Calculated properties

* Nb3WMo (C2/m, no. 12): r²SCAN width of hyperbolic range 0.00 eV, mean interband ε2 from 800 to 2500 nm 43
* La2YAg5 (I4/mmm, no. 139): r²SCAN width of hyperbolic range 0.00 eV, mean interband ε2 from 800 to 2500 nm 38
* CaIrN (P42/mmc): r²SCAN width of hyperbolic range 0.35 eV, mean interband ε2 from 800 to 2500 nm 16
* CeIrSi2 (Cmcm): r²SCAN width of hyperbolic range 0.00 eV, mean interband ε2 from 800 to 2500 nm 42
* CaRhGa (Pnma, no. 62): r²SCAN width of hyperbolic range 0.00 eV, mean interband ε2 from 800 to 2500 nm 33
* Ni3Cu2Ga8 (Cmmm, no. 65): r²SCAN width of hyperbolic range 0.00 eV, mean interband ε2 from 800 to 2500 nm 42
* ordered Hf0.5Ti0.5Zn (P4/mmm, no. 123): r²SCAN width of hyperbolic range 0.00 eV, mean interband ε2 from 800 to 2500 nm 25
* Ba2Ir3AgSn4 (P-4m2): r²SCAN width of hyperbolic range 0.00 eV, mean interband ε2 from 800 to 2500 nm 37
* Ir4CuAl5 (P4/mmm, no. 123): r²SCAN width of hyperbolic range 0.00 eV, mean interband ε2 from 800 to 2500 nm 32
* Ba2AuZn3 (Fmmm): r²SCAN width of hyperbolic range 0.00 eV, mean interband ε2 from 800 to 2500 nm 35
* Ca2Rh5Ga2Sb (P4/mbm, no. 127): r²SCAN width of hyperbolic range 0.00 eV, mean interband ε2 from 800 to 2500 nm 26
* CaMg3Ga (P21/m, no. 11): r²SCAN width of hyperbolic range 0.00 eV, mean interband ε2 from 800 to 2500 nm 38
* Ni4Cu3Ga2 (P-3m1, no. 164): r²SCAN width of hyperbolic range 0.00 eV, mean interband ε2 from 800 to 2500 nm 43
* CuAu8Si2 (Immm): r²SCAN width of hyperbolic range 0.00 eV, mean interband ε2 from 800 to 2500 nm 45
* ordered CaIn0.25Ga0.75 (Pmm2, no. 25): r²SCAN width of hyperbolic range 0.71 eV, mean interband ε2 from 800 to 2500 nm 17
* Ba2Sr2Ga3 (C2/m, no. 12): r²SCAN width of hyperbolic range 0.00 eV, mean interband ε2 from 800 to 2500 nm 29